Simulation summary

a-HfO2 with OH coverage of 6.7 nm⁻², surface O atom (bonded to 3 Hf; 3.4 Å below the surface's top heavy atom; one of 6 alike) | r2SCAN+rVV10 (remark: one small patch, and a learned potential made the glass) | smallest bond length d(O–Hf) 1.99 angstrom | longest O-Hf bond distance 2.20 angstrom
the reaction CH2NC* + O* → CHNC* + OH* on Ru(0001) | r2SCAN+rVV10//rev-vdW-DF2 (remark: the same calculation in rev-vdW-DF2 missed its lab check) | reaction barrier referenced to the separately adsorbed reactants 1.69 eV
cyclo[C(CHCH2)CHCHCHCH]* → cyclo[C(CCH2)CHCHCHCH]* + H* on Al/Ir-terminated IrAl(110) | harmonic transition-state theory on optB88-vdW//rev-vdW-DF2 (remark: the same calculation in rev-vdW-DF2 missed its lab check on barriers) | log10 of the rate constant of the forward reaction in s⁻¹ at 200 °C 2.4 | log10 of the rate constant of the forward reaction in s⁻¹ at 300 °C 4.3 | log10 of the rate constant of the forward reaction in s⁻¹ at 400 °C 5.6 | base-10 logarithm of the per-site reverse rate constant in s⁻¹ at 300 °C and unit coverages 6.9
pristine Cu(100), O atom (in O2; bonded to O, and to 2 Cu of the surface; one of 2 alike) of reacted O3 (split into O (on Cu) and O2 (on Cu)), 0.99 nm⁻² coverage | PBEsol ΔSCF on r2SCAN+rVV10 geometries (remark: not checked against measurements; other products may be lower) | O 1s binding energy shift relative to O bonded to O in gas-phase O3, after adding the work function of the adsorbate-free surface -6.54 eV
CsCl-type RuAl(110)/14.3 O atoms per nm²/CsCl-type RuAl(110) junction, bottom-to-top order, close-packed directions parallel | PBEsol + Landauer transport (remark: the same calculation in r2SCAN missed its lab check on sharp joins of pure metals; an idealized interface; its magnetic state is unsure; a lower structure may exist) | RA of the spin-up channel alone 12.0 fΩ m² | AR_↓ 12.0 fΩ m²
silicon-I, zinc substitutional complexed with oxygen in an interstitial position, charge-state-specific ground-state geometry | DD-r2SCAN (remark: the pair may not be bound) | relaxation volume at charge -2, Fermi level at the top of the valence band 12.1 Å3 | relaxation volume ΔV_rel of the -2 charge state, Fermi energy at the conduction band edge 17.6 Å3 | lowest (most negative or least positive) strain derivative of the formation energy among defect orientations, (001) biaxial tension, charge state -2, Fermi level at the valence band maximum -98 meV/% | largest (most positive) strain derivative of the formation energy among defect orientations, (001) biaxial tension, charge state -2, Fermi level at the valence band maximum -88 meV/% | lowest slope of formation energy vs. tensile strain among defect orientations, uniaxial stress along [110], charge -2, Fermi level at the valence band maximum -96 meV/% | maximum strain derivative of the defect formation energy over orientations, uniaxial tension along [110], charge state -2, Fermi level at the VBM 4 meV/%
(Zn, Hf) co-doped layered hexagonal AlN with 8.33% Zn and 8.33% Hf on the cation sites, layers held flat, 0 GPa, Al40Zn4Hf4N48 quasirandom supercell, single configuration | r2SCAN meta-GGA (remark: not checked against measurements) | a-axis lattice constant 3.338 angstrom | lattice parameter c 4.263 angstrom
gas-phase reaction GeCl3(NHtBu) → GeCl3(NH2) + Me2C=CH2 | transition-state theory on CCSD(T)//PBE0-D3(BJ) (remark: not checked against measurements) | common logarithm of the unimolecular rate coefficient in the high-pressure limit (s⁻¹), 200 °C -16.3 | common logarithm of the unimolecular rate coefficient in the high-pressure limit (s⁻¹), 300 °C -11.0 | common logarithm of the unimolecular rate coefficient in the high-pressure limit (s⁻¹), 400 °C -7.3
the reaction SiI3OC(CH3)(CHC(CH3)(O))* → acac* + SiI3* on Si-terminated IrSi(011) (axes b < a < c), acac: acetylacetonate | harmonic transition-state theory on r2SCAN+rVV10//rev-vdW-DF2 (remark: the same calculation in rev-vdW-DF2 missed its lab check on barriers; only an estimate, as no saddle converged; further bonds break past the saddle) | base-10 logarithm of the per-site reverse rate constant in s⁻¹ at 300 °C and unit coverages -6.6 | log10 γ at 300 °C, γ = reaction probability per gas-surface collision 0.0
benzene adsorbed on diamond(100)-(2×1), with one H on each dimer atom, molecular adsorption, coverage 0.99 nm⁻² | rev-vdW-DF2//r2SCAN+rVV10 (remark: not checked against measurements) | adsorbate binding energy Eb (more negative = stronger binding) -0.35 eV
a-InGaZnO4 with surface OH (rearranged structure) after OH → Br exchange at 5.2 sites/nm², removal of one surface atom as ZnBr2(g), 1.16 nm² slab cell | RPBE//r2SCAN+rVV10 (remark: not checked against measurements; a rebuilt layer, which a real surface needn't reach; an upper bound; one patch of a glass that a learned potential made) | ΔE_removal at the most favorable site found, with any ligands drawn from the surface 0.54 eV
amorphous In-Ga-Zn-O (In:Ga:Zn = 4:2:3), Ga atom (bonded to 4 O and 1 H; to 4 O without the defect; 2.15 Å from the defect) at interstitial H (charge -1; as H on metal; nearest metals In at 1.8 Å, In at 2.0 Å, Ga at 2.1 Å, In at 2.6 Å and In at 3.5 Å) | LAK on r2SCAN geometries (remark: such values missed their lab check; a learned potential made the glass; usually not the lowest form at this charge) | C_Q (e²qQ/h) of ⁷¹Ga -7.0 MHz